{"compound": "gaseous Hf(CH3O)2Cl2", "method": "ωB97X-D3(BJ)", "permanent electric dipole moment (μ) [D]": 4.16}
{"compound": "gaseous Nb(NH2)F4", "method": "ωB97X-D3(BJ)", "permanent electric dipole moment (μ) [D]": 2.49}
{"compound": "gaseous W(iPr-amd)(C3H7N)Cl3 (C3H7N has SMILES CC(C)[N-2])", "system": "from the P21/c crystal, 8 f.u. per primitive cell, disorder replaced by an ordered model", "method": "rev-vdW-DF2", "net dipole moment [D]": 5.65, "average W–Cl bond length [angstrom]": 2.359, "average W–N bond length [angstrom]": 2.027}
{"compound": "gaseous IrH(CH2CHCH2)(SiHCl2)(CO)3", "method": "ωB97X-D3(BJ)", "permanent electric dipole moment (μ) [D]": 3.92}
{"compound": "gaseous NbF4(NHtBu)", "system": "name: (tert-butylamido)tetrafluoroniobium", "method": "ωB97M-V without VV10//ωB97X-D3(BJ)", "magnitude of the dipole moment [D]": 3.80}
{"compound": "gaseous MoH(EtCp)2(HCOO)", "method": "ωB97X-D3(BJ)", "permanent electric dipole moment (μ) [D]": 3.77}
{"compound": "gaseous Pt(OH)Cl(CO)2", "method": "ωB97X-D3(BJ)", "permanent electric dipole moment (μ) [D]": 4.09}
{"compound": "gaseous Os(cod)(C7H5F3) (C7H5F3 has SMILES FC(F)(F)c1ccccc1)", "system": "from the crystal with space group P212121, 4 formula units per primitive cell, hypothetical packing copied from the Ru analogue", "method": "rev-vdW-DF2", "net dipole moment [D]": 3.13, "average Os–C bond length [angstrom]": 2.211}
{"compound": "gaseous WOF2I2", "method": "ωB97X-D3(BJ)", "permanent electric dipole moment (μ) [D]": 0.74}
{"compound": "gaseous Ru(CH3O)(MeCp)", "method": "ωB97X-D3(BJ)", "permanent electric dipole moment (μ) [D]": 1.60}
{"compound": "gaseous NbCl4(OtBu)", "system": "name: (tert-butoxo)tetrachloroniobium", "method": "ωB97M-V without VV10//ωB97X-D3(BJ)", "magnitude of the dipole moment [D]": 5.25}
{"compound": "gaseous Rh(CH3O)2Cl", "method": "ωB97X-D3(BJ)", "permanent electric dipole moment (μ) [D]": 2.85}
{"compound": "gaseous Ni(OH)Cl", "method": "ωB97X-D3(BJ)", "permanent electric dipole moment (μ) [D]": 2.24}
{"compound": "gaseous La(SiMe3)Cl2", "system": "name: dichloro(trimethylsilyl)lanthanum", "method": "ωB97M-V without VV10//ωB97X-D3(BJ)", "magnitude of the dipole moment [D]": 3.26}
{"compound": "gaseous La(C17H29)2(BH4) (C17H29 has SMILES CC(C)(C)c1cc(C(C)(C)C)[c-](C(C)(C)C)c1)", "system": "from a hypothetical C2/c polymorph, 2 formula units per primitive cell, isotypic with the Dy analogue", "method": "rev-vdW-DF2", "net dipole moment [D]": 3.20, "average La–C bond length [angstrom]": 2.858, "average La–B bond length [angstrom]": 2.658}
{"compound": "gaseous Hf(NHSi(NH2)3)Cp2Cl", "method": "ωB97X-D3(BJ)", "permanent electric dipole moment (μ) [D]": 2.71}
{"compound": "gaseous W(C5H5)(allyl)(CO)2", "system": "from the crystal with space group P21/c, 8 formula units per primitive cell, hypothetical packing copied from the Cr analogue, an ordered model of a disordered crystal", "method": "rev-vdW-DF2", "net dipole moment [D]": 5.24, "average W–C bond length [angstrom]": 2.260}
{"compound": "gaseous NiH(dmamp)", "system": "name: (1-dimethylamino-2-methyl-2-propoxo)hydridonickel", "method": "ωB97M-V without VV10//ωB97X-D3(BJ)", "magnitude of the dipole moment [D]": 4.47}
{"compound": "gaseous Ti(N(CH3)2)2Cl", "method": "ωB97X-D3(BJ)", "permanent electric dipole moment (μ) [D]": 3.63}
{"compound": "gaseous Ga(CH3CH(CH3)O)(CH3)2", "method": "ωB97X-D3(BJ)", "permanent electric dipole moment (μ) [D]": 1.55}
{"compound": "gaseous SiHCl2OCH(CH2N(CH3)2)(CH3)", "method": "ωB97X-D3(BJ)", "permanent electric dipole moment (μ) [D]": 7.14}
{"compound": "gaseous RuClI(CO)3", "method": "ωB97X-D3(BJ)", "permanent electric dipole moment (μ) [D]": 4.97}
{"compound": "gaseous MoCp2F2", "method": "ωB97X-D3(BJ)", "permanent electric dipole moment (μ) [D]": 5.43}
{"compound": "isolated neutral Os–Tl diatomic system", "system": "μ < 0 if Tl is δ−, lowest-energy electronic solution found", "method": "scalar-relativistic r2SCAN", "electric dipole moment μ(r = 1.6 Å) [D]": 0.28, "electric dipole moment μ(r = 1.8 Å) [D]": 1.10, "electric dipole moment μ(r = 2 Å) [D]": 0.17, "electric dipole moment μ(r = 2.2 Å) [D]": 0.62, "electric dipole moment μ(r = 2.4 Å) [D]": 0.55}